First-principles data

Calculations on Sr3Mn2IrO9 (space group P-3m1) with r2SCAN+U yield a lightness in the CIE L*a*b* color space of 61, an a* (CIELAB colour) of 9, a yellowness (b*) of 4 and a C* (CIELAB color) of 10.
With r²SCAN, we obtain for NiAu6Zn12 (space group R-3m) a hyperbolic window width of 0.00 eV and an average interband ε₂ between 800 and 2500 nm of 55.
With r²SCAN, we obtain for CaRuIn4 (space group Pmma) an unsigned quadrupole coupling constant (QCC) of Ru of 47.2 MHz and a position of the highest-frequency peak in the ruthenium NQR spectrum of 14.0 MHz.
Calculations on Ca3BiTe (space group Cmce) with r2SCAN+rVV10 yield a theoretical spin-orbit-corrected direct band-gap energy of 0.59 eV.
Calculations on Ca3As2 (space group P-3m1) with r2SCAN+SOC yield a valence-band spin splitting of 0.00 meV, a k-linear spin-splitting coefficient of the valence band of 0.00 eV Å, a spin splitting of the conduction band of 0.00 meV and a spin-splitting coefficient α for conduction electrons of 0.00 eV Å.
With r²SCAN, we obtain for YAg4Zn2 (space group I4/mmm) an average Y Bader charge of 1.73 e, an average Ag Bader charge of -0.52 e and an average Zn Bader charge of 0.18 e.
Calculations on CsAgPdF6 (space group P312) with r2SCAN shifted to the HSE06 gap yield a refractive index extrapolated to infinite wavelength of 1.64, an electronic contribution to the dielectric constant of 2.68, a refractive index at 589 nm of 1.71, a birefringence in the long-wavelength limit of 0.113, a birefringence (λ = 589 nm) of 0.191 and an Abbe number (νd) of 6.7.
Calculations on MnPtCuZn (space group F-43m) with r²SCAN yield a plasma energy of 4.66 eV, a root mean square (RMS) electron velocity on the Fermi surface of 6.36 ×10⁵ m/s and a product of resistivity and mean free path of 15.2 ×10⁻¹⁶ Ω m².
Calculations on Ag5Si2Te7 (space group C2) with r2SCAN+rVV10 yield a 4d orbital population per Ag atom (occupied states) of 9.9, a DOS-weighted average of E − EF over occupied Ag 4d states of -4.01 eV, a 3p orbital population per Si atom (occupied states) of 2.5, a 5s orbital population per Te atom (occupied states) of 1.8, a DOS-weighted average of E − EF over occupied Te 5s states of -11.29 eV and a 5p orbital population per Te atom (occupied states) of 4.5.
With r2SCAN+U, we obtain for CuZnRhO4 (space group Imma) a volume of 10.9 Å^3/atom.
With r²SCAN, we obtain for Cs3Y2(NH2)9 (space group R-3c) a nearest-neighbour N–H distance of 1.01 angstrom, a nearest-neighbour Y–N distance of 2.32 angstrom and a nearest-neighbour Cs–N distance of 3.34 angstrom.
Calculations on Li2V(CO3)(PO4) (space group P21) with r2SCAN+U shifted to the HSE06 gap yield a direct absorption onset at α = 1 μm⁻¹ of 3.52 eV, a theoretical optical absorption onset relative to Eg of 0.11 eV, a direct absorption onset at α = 10 μm⁻¹ of 5.46 eV, an absorption coefficient at 589 nm from direct transitions of 0.00 per μm and an ideal solar cell efficiency for a 0.5 μm thick absorber with direct absorption only of 1.1 %.
With HSE06, we obtain for Te2Se (space group P-3m1) a theoretical fundamental gap including spin–orbit effects of 0.00 eV.
With r²SCAN, we obtain for Zr(PO4)F (space group C2/c) an average Zr Bader charge of 2.84 e, an average P Bader charge of 3.91 e, an average O Bader charge of -1.50 e and an average F Bader charge of -0.76 e.
With r²SCAN, we obtain for FePt9Sn2 (space group P4/mmm) a 3d orbital population per Fe atom (occupied states) of 6.3, a DOS-weighted average of E − EF over occupied Fe 3d states of -4.49 eV, a 5d orbital population per Pt atom (occupied states) of 9.0, a DOS-weighted average of E − EF over occupied Pt 5d states of -3.52 eV, a 5s orbital population per Sn atom (occupied states) of 1.4 and a DOS-weighted average of E − EF over occupied Sn 5s states of -8.23 eV.
Calculations on Ba8InAl2 (space group Immm) with r²SCAN yield an indium electric field gradient (Vzz) of -3.12 ×10²¹ V/m², a (Vxx − Vyy)/Vzz at the In site of 0.24, an unsigned quadrupole coupling constant (QCC) of In of 58.2 MHz, a position of the highest-frequency peak in the indium NQR spectrum of 9.65 MHz, an aluminum electric field gradient (Vzz) of 0.93 ×10²¹ V/m² and a (Vxx − Vyy)/Vzz at the Al site of 0.74.